At the r2SCAN with spin–orbit coupling level, the radium zinc iridium oxide Ra2ZnIrO6 [Fm-3m, No. 225] shows an Ir orbital moment for magnetization along the c axis of -0.009 μB, an O orbital moment for magnetization along the c axis of 0.013 μB, an orbital moment per Ir atom (M ∥ a) of -0.004 μB and an orbital moment per O atom (M ∥ a) of 0.012 μB.
At the r2SCAN with spin–orbit coupling level, the Zr-Co-Au compound ZrCoAu [Cmcm, No. 63] shows a Zr orbital moment for magnetization along the c axis of -0.008 μB.
According to r2SCAN meta-GGA, the 197Au Mössbauer spectrum of MnPd5Au2 [I4/mmm] has a quadrupolar splitting for Au of 1.02 mm/s, an EFG V_zz (Au) of 9.43 ×10²¹ V/m² and an Au quadrupolar asymmetry parameter η_Q of 0.36.
According to r2SCAN meta-GGA, the vanadium iron antimonide VFeSb [P-3m1, No. 164] has a volume magnetization μ_0M of 0.23 T and a spin polarization at E_F of -57 %.
At the r2SCAN with spin–orbit coupling level, the cobalt manganese silicide Co2MnSi [P4/mmm, No. 123] shows a magnetocrystalline anisotropy constant of -0.046 MJ/m³ and a MAE of -0.0042 meV per magnetic atom. In experiments on Co2MnSi (phase not stated), the magnetic anisotropy constant is 0.009 MJ/m³ (cubic anisotropy, magnitude only, in-plane easy axis [110], (001) epitaxial annealed film, Brillouin light scattering).
At the r2SCAN meta-GGA level, the neodymium manganese silicide NdMnSi [P4/nmm, No. 129] shows a DOS-weighted average of E − E_F over occupied Nd 5d states of -1.91 eV.
At the DD-RSH-CAM level, Gd on the Si site in zinc-blende GeSi (remark: 4f levels left out) shows a (1+/0) CTL above the VBM of 0.32 eV, a (1+/0) CTL below the CBM of 0.68 eV, a (0/1-) CTL above the VBM of 0.41 eV and a (0/1-) CTL below the CBM of 0.60 eV.
According to r2SCAN meta-GGA, HgO [I4/mmm] has an EFG V_zz (Hg) of 6.10 ×10²¹ V/m², a Hg quadrupolar asymmetry parameter η_Q of 0.00, a size of the Hg NMR quadrupolar coupling C_Q of 57.1 MHz and a highest zero-field quadrupole resonance frequency of the Hg nuclei of 28.5 MHz.
At the HSE06 with spin–orbit coupling level, electron carriers in zinc sulfide ZnS [P3m1, No. 156] shows an absolute Seebeck coefficient S(T = 900 K) at doping level N = 1e+18 cm⁻³ of -431 μV/K, an absolute Seebeck coefficient S(T = 900 K) at doping level N = 1e+19 cm⁻³ of -239 μV/K and an absolute Seebeck coefficient S(T = 900 K) at doping level N = 1e+20 cm⁻³ of -90 μV/K.
At the r2SCAN+rVV10 with HSE06 band edges level, a hexagonal CuScO2(11-22)/orthorhombic FeSe2(101) stack shows a valence-band edge of CuScO2 above that of FeSe2 of -0.20 eV and a conduction-band edge of CuScO2 above that of FeSe2 of 1.90 eV.
At the r2SCAN with HSE06 band edges level, the Ti vacancy in titanium tin oxide Ti2SnO6 [P-31m, No. 162] shows a number of unpaired spins in charge state +2 of 2.
At the HSE06 hybrid DFT level, Ni on the Si site in melt-quenched amorphous HfSiO4 (remark: this method missed its lab check; a learned potential made the glass; only 3 of 6 sites gave a value; often inside a band) shows a σ of the vertical level E − E_V over sites, q = -2 → -3 of 0.32 eV.
According to r2SCAN+U+rVV10, the cesium potassium manganese chloride Cs2KMnCl6 [I4/mmm, No. 139] has a Curie temperature T_C of 4.0 K, a mean-field critical temperature of 5.5 K, a magnon band width of 1.7 meV, a spin-wave stiffness of 6.0 meV Å² and an exchange stiffness constant of 0.03 pJ/m.
According to r2SCAN+U+rVV10, the potassium calcium vanadium chloride K2CaVCl6 [Fm-3m, No. 225] has a mean V spin magnetic moment including the spin polarization it induces of 3 μB.
At the r2SCAN+rVV10 level, the rubidium osmium bromide Rb3Os2Br9 [P63/mmc, No. 194] shows an EFG V_zz (Os) of 28.2 ×10²¹ V/m², an Os quadrupolar asymmetry parameter η_Q of 0.00, a size of the Os NMR quadrupolar coupling C_Q of 586 MHz and a highest zero-field quadrupole resonance frequency of the Os nuclei of 293 MHz.
According to r2SCAN meta-GGA, the Ba-Ag-In-Ga compound Ba2Ag4InGa3 [P-4m2, No. 115] has a single-crystal elastic constant C12 of 20.9 GPa.